Simulation summary

Calculations on Ag2 I6 Te1 in P-31m with GW (G₀W₀@r²SCAN) yield a theoretical E_g^dir of 2.369 eV.
Calculations on a (110) slab of ordered Hg0.5Zn0.5Se in I-42d (film 6.3 angstroms in thickness) with HSE06 hybrid DFT yield a theoretical E_g^dir of 2.062 eV.
Calculations on a 2D sheet of ordered In2SSe1.5Te0.5 in Pm (number of layers: 2) with HSE06+D3 yield a theoretical E_g^dir of 0.895 eV.
Calculations on Ba1 F6 Zr1 in Cmme with HSE03 yield a theoretical E_g^dir of 8.555 eV.